{"formula": "F-covered monoclinic ZrO2(-111), 18.0 F atoms/nm²", "case": "ligand transfer F* + SnCl4 → Cl* + SnFCl3, which hands Cl to a top Zr atom (originally bonded to 5 F and 3 O), surface area of 1.33 nm² per cell", "xc": "HSE06-D3(BJ)//r2SCAN+rVV10", "remark": "not checked against measurements; the ligand ends on another atom; the starting site has a lower form; the surface is metastable, as it has a lower form", "ΔE (separated reactants → separated products) [eV]": 0.56, "reaction energy of the product desorption step [eV]": 0.58}